Computed values

| crystal | space group | system | functional | remark | result | measured |
|---|---|---|---|---|---|---|
| ZnSnAsSb | Cc, #9 | (0 1 0) slab, slab thickness = 12.9 Å | PET-OMAD-S (machine-learned potential) | - | surface energy 0.53 J/m^2 | - |
| MgCdTe2 | Cm | (010) surface, 4.6 Å film | HSE06 hybrid DFT | - | theoretical direct band gap 3.189 eV | - |
| MgHfBi | P4/nmm, #129 | (1 0 0) slab, slab thickness = 8.7 Å | HISS+SOC | - | DOS within ~0.2 eV of E$_F$ 0.266 states/eV per atom | - |
| WMn$_4$Al | F-43m, #216 | Mo$_{Mn}$, substituted fraction x = 1/16 | PBEsol+DMFT | - | maximum dynamically screened moment of a d shell in the paramagnetic state 0.662 μB; largest equal-time local magnetic moment of any d shell 2.067 μB | - |
| L12 CrPt$_3$ | Pm-3m, #221 | Nb$_{Cr}$, substituted fraction x = 1/8 | DFT (PBEsol) | - | substitution energy E$_{sub}$ -1.85 eV | - |
| TiNiCu$_4$Al$_2$ | Pmmm, #47 | Ni$_{Ti}$[0], 32-atom supercell, referenced to the pure elements | SevenNet-0 (machine-learned potential) | doubtful: it relaxed to a cell whose proportions differ from the given one's by over 8% | energy of formation 0.23 eV | - |
| CaMg$_2$Au$_2$ | I4/mmm, #139 | Cd$_{Mg}$, substituted fraction x = 1/10 | r2SCAN-L | doubtful: it includes the strain energy of another functional's geometry | substitution energy E$_{sub}$ 0.28 eV | - |
| YNi$_2$Zn$_3$ | P6/mmm, #191 | Sr$_{Y}$, substituted fraction x = 1/6 | r2SCAN meta-GGA | - | substitution energy E$_{sub}$ 1.30 eV | - |
| LaBiO$_4$ | C2/c, #15 | - | HSE06 hybrid DFT | - | median energy of optical transitions 9.210 eV | - |
| LiSrBO$_3$ | P2$_1$/c, #14 | Ca$_{Sr}$, substituted fraction x = 1/4 | HSE06 hybrid DFT | - | theoretical largest E$_g$ near the Fermi energy 6.288 eV; theoretical electronic gap between occupied and empty levels 6.288 eV | LiSrBO3 (P21/c): optical gap = 5.81 eV (powder, Gd-doped phosphor study, sol-gel, diffuse reflectance) |
| FeP | C2/m, #12 | - | DFT (PBEsol) | - | unit cell dimension a 5.598 Å; unit-cell edge length b 6.297 Å; unit-cell parameter c 2.992 Å; mass density 6.477 g/cm³; average distance from each atom to its closest neighbor 2.231 Å; average bond length from Fe to its 6 closest atoms 2.265 Å | FeP (orthorhombic, Pnma): density = 6.07 g/cm³ |
| MgW$_2$O$_6$ | Pmn2$_1$, #31 | N$_{O}$ (site 1 of 4), substituted fraction x = 1/24 | r2SCAN meta-GGA | - | DOS within ~0.4 eV of E$_F$ 0.313 states/eV per atom | - |